Computed values

1. the aqueous cleavage of the Si-H bond of SiH(SiH3)2-H (a cluster model of silicon) by HF, 2 further explicit waters, etchant at 1 mol/L, an alternative to the lowest path found, direct path with no adduct: r2SCAN-D4/SMD//B3LYP-D4 (remark: this method missed its lab check) activation free energy at 25 °C (largest rise from the reactants or any earlier minimum) 107.0 kJ mol⁻¹
2. aqueous cleavage of the Si-O bond of Si(OH)3-OGe(OH)3 (a cluster model of SiGe's oxide) by OH⁻ with N(CH3)4⁺, explicit solvation by 3 extra waters, 1 molar etchant in preassociated form, associative channel: ωB97M-V/SMD//B3LYP-D4 (remark: this method missed its lab check) activation free energy at 25 °C (largest rise from the reactants or any earlier minimum) 43.9 kJ mol⁻¹, lg(k/s⁻¹) per bond from Eyring theory at 25 °C and c(preassociated etchant) = 1 mol/L 5.1
3. oxidation of GeH(SiH3)(OH)-SiH3 (cluster model of SiGe) at the Ge-Si bond by CH₃CO₃H in the presence of HF in water, 3 additional explicit waters, 1 M preassociated etchant, alternative (not the lowest) path, multistep oxidation: ωB97M-V/C-PCM//B3LYP-D4 (remark: this method missed its lab check; ωB97M-V's barriers for Ge and SiGe are far above those from measured etch rates) activation free energy at 25 °C (largest rise from the reactants or any earlier minimum) 83.5 kJ mol⁻¹
4. H2PO4⁻-mediated Si–N bond breaking in the Si(NH2)(OH)2-NH2 cluster model of silicon nitride in water, with 3 extra explicit water molecules and 1 M etchant, via an associative route other than the lowest route identified: PBE0-D3(BJ)/SMD//B3LYP-D4 (remark: this method missed its lab check; ωB97M-V's Si-N barriers are far below those from measured etch rates) activation free energy at 25 °C (largest rise from the reactants or any earlier minimum) 28.1 kJ mol⁻¹
5. Si-H bond oxidation by H2O2 with HF in aqueous solution, SiH2(GeH3)-H cluster model of SiGe, single-step oxidation, alternative to the lowest path found, 3 added explicit waters, 1 M preassembled etchant: ωB97M-V/C-PCM//B3LYP-D4 (remark: this method missed its lab check; probably too high, as this functional overestimates saddles with a long O-O bond) activation free energy at 25 °C (largest rise from the reactants or any earlier minimum) 172.6 kJ mol⁻¹
6. Si-Ge bond-breaking step in wet etching of SiGe (modeled by the Si(OH)3-Ge(SiH3)3 cluster) by liquid water, associative reaction in pure water with 3 more waters included explicitly: r2SCAN-D4/SMD//B3LYP-D4 (remark: this method missed its lab check; ωB97M-V's barriers for Ge and SiGe are far above those from measured etch rates) activation free energy at 25 °C (largest rise from the reactants or any earlier minimum) 55.1 kJ mol⁻¹, base-10 logarithm of the per-bond Eyring rate (s⁻¹) in neat water at 25 °C 3.1
7. B-O bond-breaking step in the etching of borosilicate glass by aqueous F⁻ (cluster model BF2-OSi(OH)3), 3 additional explicit H₂O, etchant at 1 mol L⁻¹, associative reaction path: ωB97M-V/C-PCM//B3LYP-D4 (remark: this method missed its lab check; the vibrations don't confirm a saddle) activation free energy at 25 °C (largest rise from the reactants or any earlier minimum, on or off the pathway) 95.8 kJ mol⁻¹, log10 of the reaction rate per bond in 1/s from the Eyring equation at 25 °C with 1 M etchant -4.0
8. F⁻-assisted hydrolysis of the Si–N bond in the silicon nitride cluster model SiF3-N(SiH3)2 in aqueous solution, with 3 extra explicit water molecules and 1 M etchant, via an associative route other than the lowest route identified: ωB97M-V/C-PCM//B3LYP-D4 (remark: this method missed its lab check; ωB97M-V's Si-N barriers are far below those from measured etch rates) activation free energy at 25 °C (largest rise from the reactants or any earlier minimum) 40.4 kJ mol⁻¹